First-principles data

formula	case	method	remark	²⁹Si isotropic hf coupling (A<sub>xx</sub> + A<sub>yy</sub> + A<sub>zz</sub>)/3 [MHz]	²⁹Si anisotropic HFCC A<sub>aniso</sub> (A∥ = A<sub>iso</sub> + 2A_aniso) [MHz]
diamond cubic Si	substitutional zinc atom, charge -1, spin 1/2, about Cs symmetry, nucleus: Si with 3 Si at 2.33 to 2.36 Å and 1 Zn at 2.36 Å, 3.87 Å from the atom with the most spin, mean of 2 alike	HSE06	the isotropic part lacks core polarization	-13.4	-4.97